First-principles data

Sc3Ga4Si2 (P-62m); DFT-r2SCAN; density of electronic states g(E) within roughly 0.2 eV on either side of the Fermi level 0.383 states/eV per atom
Au4ZnGe2 (P4/mmm), fixed Rh4ZnGe2 cell; optB88-vdW; density of electronic states g(E) within roughly 0.2 eV on either side of the Fermi level 0.272 states/eV per atom
Ti2V3CN4 (P-6m2); rev-vdW-DF2; density of electronic states g(E) within roughly 0.2 eV on either side of the Fermi level 0.506 states/eV per atom; spin polarization around the Fermi energy 14.96 %; largest local spin magnetic moment μ_spin 0.375 μB
NbW2S4Te2 (Cm), at 3 GPa; HSE06+D3(BJ); density of electronic states g(E) within roughly 0.2 eV on either side of the Fermi level 0.330 states/eV per atom
SrMgYWO6 (Cm), fixed CaMgYWO6 cell; DFT (LDA); density of electronic states g(E) within roughly 0.2 eV on either side of the Fermi level 0.514 states/eV per atom
TiNbCN (P4mm); DFT-r2SCAN; density of electronic states g(E) within roughly 0.2 eV on either side of the Fermi level 0.403 states/eV per atom
WPt (Pmma), fixed VPt cell; DFT-PBEsol (remark: doubtful: the average over energy may be far from the value at the Fermi level itself, and can even change the other way); density of electronic states g(E) within roughly 0.2 eV on either side of the Fermi level 0.593 states/eV per atom
Zr3B4 (Immm), fixed Nb3B4 cell; DFT-HSE06; density of electronic states g(E) within roughly 0.2 eV on either side of the Fermi level 0.334 states/eV per atom
Pd2GeSi (Pmc21); DFT-PBEsol; density of electronic states g(E) within roughly 0.2 eV on either side of the Fermi level 0.237 states/eV per atom; VRH shear modulus G 62.41 GPa; Young's modulus (Voigt–Reuss–Hill average) 165.3 GPa; polycrystalline Poisson's ratio ν (Hill average) 0.325; polycrystalline P-wave velocity 5.294 km/s; transverse acoustic velocity vT in polycrystalline form 2.698 km/s
B19 WIr (Pmma), +1.5% biaxial strain in the (100) plane, other dimensions held; WC; density of electronic states g(E) within roughly 0.2 eV on either side of the Fermi level 0.648 states/eV per atom; mean Fermi velocity ⟨vF⟩ 5.525 10⁵ m/s
NbSi2 (niobium disilicide) (Cmcm); MS-PBEl; density of electronic states g(E) within roughly 0.2 eV on either side of the Fermi level 0.397 states/eV per atom
Nb3Cu (Cmmm), fixed Nb3Pd cell; r2SCAN+rVV10; density of electronic states g(E) within roughly 0.2 eV on either side of the Fermi level 0.840 states/eV per atom; mean Fermi velocity ⟨vF⟩ 4.280 10⁵ m/s
Sc3Se2S2 (C2/m), +3% isotropic strain within the (001) plane; DFT-r2SCAN; density of electronic states g(E) within roughly 0.2 eV on either side of the Fermi level 0.322 states/eV per atom; E(ε) − E(0) 17.39 meV/atom; average of the two in-plane principal stresses (tension taken as positive) 4.110 GPa
TlCoF6 (R-3); DFT-PBEsol; density of electronic states g(E) within roughly 0.2 eV on either side of the Fermi level 0.697 states/eV per atom; spin polarization around the Fermi energy -99.87 %; VRH shear modulus G 19.32 GPa; Young's modulus (Voigt–Reuss–Hill average) 45.61 GPa; C11 42.17 GPa; C12 -0.52 GPa
LaCoZn (P-6m2); DFT-r2SCAN (remark: doubtful: a missing or small moment may come from starting with too little spin, or none); density of electronic states g(E) within roughly 0.2 eV on either side of the Fermi level 0.786 states/eV per atom; mean Fermi velocity ⟨vF⟩ 2.982 10⁵ m/s
Zr2NbCo2 (Immm); optPBE-vdW; density of electronic states g(E) within roughly 0.2 eV on either side of the Fermi level 0.961 states/eV per atom
Zr2Ir3Al2 (R-3m); vdW-DF-C09; density of electronic states g(E) within roughly 0.2 eV on either side of the Fermi level 0.267 states/eV per atom
WPt3 (P4/mmm); DFT-HSE06; density of electronic states g(E) within roughly 0.2 eV on either side of the Fermi level 0.483 states/eV per atom; mean Fermi velocity ⟨vF⟩ 8.261 10⁵ m/s
Ti4ZrC4 (I4/m); OFR2; density of electronic states g(E) within roughly 0.2 eV on either side of the Fermi level 0.291 states/eV per atom
CaLa2Zn (P4/mmm); mBEEF; density of electronic states g(E) within roughly 0.2 eV on either side of the Fermi level 0.977 states/eV per atom
CaLaIr (P3m1); DFT-PBEsol; density of electronic states g(E) within roughly 0.2 eV on either side of the Fermi level 0.436 states/eV per atom; mean Fermi velocity ⟨vF⟩ 3.054 10⁵ m/s; VRH shear modulus G 11.00 GPa; Young's modulus (Voigt–Reuss–Hill average) 29.25 GPa; C11 62.71 GPa; C12 23.77 GPa
ZrAg2In (F-43m); WC; density of electronic states g(E) within roughly 0.2 eV on either side of the Fermi level 0.499 states/eV per atom; mean Fermi velocity ⟨vF⟩ 4.545 10⁵ m/s
SnN (P-62m); DFT-HSE06; density of electronic states g(E) within roughly 0.2 eV on either side of the Fermi level 0.119 states/eV per atom
Ba2PdLi (R3m), fixed Ba2NiLi cell; DFT-r2SCAN; density of electronic states g(E) within roughly 0.2 eV on either side of the Fermi level 0.953 states/eV per atom; mean Fermi velocity ⟨vF⟩ 2.874 10⁵ m/s